Computed values

With r2SCAN+rVV10, we obtain for LaAuSe$_{2}$ [Pbcm] an electron mass (along c) of 0.17 m_e, an electron mass (along b) of 0.40 m_e and an electron mass (along a) of 1.2 m_e. Calculations on Li$_{2}$CmMo$_{4}$PoO$_{16}$ [P-4] with r2SCAN meta-GGA yield an electrons per atom (filled shells, Cm 6d) of 1.1, a band centre from the valence band top (filled shells, Cm 6d) of -5.96 eV, an electrons per atom (filled shells, Cm 5f) of 7.1, a band centre from the valence band top (filled shells, Cm 5f) of -2.93 eV, an electrons per atom (filled shells, Mo 4d) of 3.4 and a band centre from the valence band top (filled shells, Mo 4d) of -6.61 eV.